Calculated properties

## boundary diffusion of Cl in fcc Ag along the Σ11 (113)[1-10] symmetric tilt boundary
DFT (PBEsol) results
remark: the same calculation in r2SCAN missed its lab check
segregation energy relative to the most stable site in bulk Ag (negative = favourable): -0.24 eV